Computed values

With GGA-PBE, we obtain for the (11-20) surface plane of CuCo in P-6m2, no. 187 (4.9-Å-thick slab) an E_vac − E_F of 4.12 eV.
With PET-OMat-S (machine-learned potential), we obtain for the (100) surface of orthorhombic PtSi in Pnma (11.2 Å film) a surface energy σ of 1.32 J/m².
With GGA-PBEsol, we obtain for the (100) surface plane of AlGa2NP2 in Imm2, no. 44 (3.6-Å-thick slab) a surface energy σ of 0.77 J/m².
With GGA-PBE, we obtain for the (001) surface plane of rock-salt BiLu (12.5-Å-thick slab) a surface energy σ of 0.46 J/m².